trigonal CNNbTa (No. 156), neutral Ta monovacancy, relative to the pure elements, supercell of 36 atoms
functional: PET-OMat-S (machine-learned potential)
defect formation energy: 1.81 eV

monoclinic LiNaO4Y2 (No. 4), neutral Li-on-Na antisite defect, relative to the pure elements, supercell of 32 atoms
functional: SevenNet-l3i5 (machine-learned potential)
defect formation energy: -0.55 eV

tetragonal sodium iron arsenide (No. 129), neutral Fe monovacancy, relative to the pure elements, supercell of 24 atoms
functional: PET-OMat-S (machine-learned potential)
defect formation energy: 0.30 eV

trigonal Mo2S5Se3W2 (No. 156), neutral W monovacancy (next to 6 S), relative to the pure elements, supercell of 36 atoms
functional: r²SCAN+D3(BJ)
defect formation energy: 5.85 eV

monoclinic InN5Sc2Y2 (No. 12), neutral N monovacancy (next to 2 In, 1 Sc and 3 Y), relative to the pure elements, supercell of 30 atoms
functional: PET-OMAD-S (machine-learned potential)
defect formation energy: 2.63 eV

β-Si3N4 (P63/m), neutral Si interstitial, 28-atom cell, N-rich
functional: SevenNet-0 (machine-learned potential)
defect formation energy: 7.19 eV

Ge2Sn3 (C2/m), neutral Ge-on-Sn antisite (next to 3 Ge and 1 Sn), 30-atom cell, Sn-rich
functional: GGA-PBE
defect formation energy: 0.12 eV

tetragonal CuKO (No. 139), neutral Cu self-interstitial, relative to the pure elements, supercell of 36 atoms
functional: GGA-PBEsol
defect formation energy: 2.10 eV

tetragonal CaGe2Ru2 (No. 139), neutral Ge monovacancy, relative to the pure elements, supercell of 25 atoms
functional: GGA-PBE
defect formation energy: 3.65 eV

ZrGa2-type Al2Ti, neutral Al monovacancy (site 3 of 3), 36-site supercell, μ_Ti at the Ti-rich limit
functional: PET-OMat-S (machine-learned potential)
defect formation energy: 1.48 eV

In2PSb (R3m), neutral P interstitial, 28-atom cell, from the pure elements
functional: PET-OMat-S (machine-learned potential)
defect formation energy: 1.53 eV

hexagonal BiMn6Sn (No. 187), neutral Mn monovacancy (12-fold site), relative to the pure elements, supercell of 24 atoms
functional: r²SCAN
remark: doubtful: it includes the strain energy of another functional's geometry
defect formation energy: -0.34 eV

ScGaAl2N4 (Cm), neutral Sc interstitial, 32-atom cell, from the pure elements
functional: GGA-PBE
remark: doubtful: it includes the strain energy of another functional's geometry
defect formation energy: 4.74 eV

SSeTi, neutral Se monovacancy in a sheet, relative to the pure elements, supercell of 36 atoms
functional: PET-OMat-S (machine-learned potential)
defect formation energy: 1.17 eV

orthorhombic CuMg6Sb (No. 38), neutral Cu-on-Sb antisite defect, relative to the pure elements, supercell of 32 atoms
functional: GGA-PBEsol
defect formation energy: 0.94 eV

rhombohedral BPTa2 (No. 166), neutral Ta monovacancy, relative to the pure elements, supercell of 28 atoms
functional: r²SCAN+D3(BJ)
remark: doubtful: it includes the strain energy of another functional's geometry
defect formation energy: 4.17 eV